Calculated properties

Within r²SCAN, Zr2NiSi (space group P21/m) is found to have a near-Fermi-level density of states (DOS, window half-width ≈ 0.2 eV) of 0.861 states/eV per atom.

Within r2SCAN+D3(BJ)-ATM, La2SbSe (space group R-3m) (on the lattice of La2AsSe) is found to have a near-Fermi-level density of states (DOS, window half-width ≈ 0.2 eV) of 0.388 states/eV per atom and a Fermi-surface average of vF of 6.195 10⁵ m/s.

Within r²SCAN, InAl8 (space group I4/mmm) (remark: doubtful) is found to have a near-Fermi-level density of states (DOS, window half-width ≈ 0.2 eV) of 0.357 states/eV per atom.

Within HSE, BaMgAu2Zn (space group I-4m2) is found to have a near-Fermi-level density of states (DOS, window half-width ≈ 0.2 eV) of 0.382 states/eV per atom.

Within r2SCAN+D3(BJ), Sc2N (space group R-3m) is found to have a near-Fermi-level density of states (DOS, window half-width ≈ 0.2 eV) of 0.757 states/eV per atom.

W2SiGe (space group P2/m) was studied in LDA+SOC, where its near-Fermi-level density of states (DOS, window half-width ≈ 0.2 eV) equals 0.657 states/eV per atom and its Fermi-surface average of vF equals 6.298 10⁵ m/s.

Within r²SCAN, Ta2C (ditantalum carbide) (space group Pnnm) is found to have a near-Fermi-level density of states (DOS, window half-width ≈ 0.2 eV) of 0.239 states/eV per atom, a free-carrier plasma energy averaged over all directions of 3.317 eV and a ρ × λ (directional average) of 24.07 10⁻¹⁶ Ω m².

Within HSE12, In2N (space group P63mc) (on the lattice of Sc2N) is found to have a near-Fermi-level density of states (DOS, window half-width ≈ 0.2 eV) of 0.182 states/eV per atom.

hexagonal zirconium(II) oxide (+3.6% shear strain between [0001] and [1-100]) was studied in HSE, where its near-Fermi-level density of states (DOS, window half-width ≈ 0.2 eV) equals 0.018 states/eV per atom, its strain energy Es equals 7.451 meV per atom and its σ_shear equals 5.219 GPa.

Within HISS, ZnAuMg2Ba (space group I4mm) is found to have a near-Fermi-level density of states (DOS, window half-width ≈ 0.2 eV) of 0.598 states/eV per atom.

Within MS-B86bl, YAl2 (yttrium dialuminide) (space group P6/mmm) (+2% biaxial strain in the (0001) plane) is found to have a near-Fermi-level density of states (DOS, window half-width ≈ 0.2 eV) of 0.409 states/eV per atom, a Fermi-surface average of vF of 5.782 10⁵ m/s and an average in-plane stress (tensile positive) of 2.617 GPa.

Within r²SCAN, Pt2NbAl (space group P4/mmm) is found to have a near-Fermi-level density of states (DOS, window half-width ≈ 0.2 eV) of 0.614 states/eV per atom and a Fermi-surface average of vF of 4.354 10⁵ m/s.